Calculated properties

| formula | symmetry | theory | formation energy [eV per atom] |
|---|---|---|---|
| AgSe2 | No. 205 | r2SCAN+rVV10 | -0.1 |
| CaPtO3 | Cmcm | r2SCAN | -1.8 |